crystal & space group & system & functional & ΔE_hydrolysis (to PH3) [eV per H₂O] \\
\hline
B2AsP & I-42d & anion: P & r2SCAN+rVV10 & -0.91 \\